Calculations on Ta2WNb2C5 in #156 with rSCAN (remark: doubtful: it includes the strain energy of another functional's geometry) yield a ΔE_f of -0.3 eV/atom.
With r2SCAN+rVV10, we obtain for Ba2Pb2SbSe2Br in #139 (remark: doubtful: it includes the strain energy of another functional's geometry) a ΔE_f of -1.3 eV/atom.
With PBEsol, we obtain for BaCa2SeO6 in #148 a ΔE_f of -2.1 eV/atom.
Calculations on VNb6In in #200 with HSE06 (remark: doubtful: it includes the strain energy of another functional's geometry) yield a ΔE_f of 0.0 eV/atom.
With MACE-MPA-0 (machine-learned potential), we obtain for Rh2NiAl in #123 a ΔE_f of -0.5 eV/atom.
Calculations on BaCuSn in #187 with PBEsol yield a ΔE_f of -0.4 eV/atom.
Calculations on LiO in #131 with MACE-MPA-0 (machine-learned potential) yield a ΔE_f of -1.2 eV/atom. As measured, Li2O2 (P63/mmc) has a formation enthalpy of -634.3 kJ/mol (298.15 K).
With RPA@r2SCAN, we obtain for BiSb in #160 (remark: doubtful: it includes the strain energy of another functional's geometry) a ΔE_f of 0.0 eV/atom.
With PET-MAD-S 1.6 (machine-learned potential), we obtain for KLiBe2As2 in P-3m1 a ΔE_f of -0.6 eV/atom.
With HSE06, we obtain for Ti2RuMoN4 in P-6m2 (remark: doubtful: it includes the strain energy of another functional's geometry) a ΔE_f of -0.6 eV/atom.
Calculations on MgSc2HfN4 in #10 with HSE06 yield a ΔE_f of -1.8 eV/atom.
With HSE06, we obtain for MgZnS2 in #8 (remark: doubtful: it includes the strain energy of another functional's geometry) a ΔE_f of -1.2 eV/atom.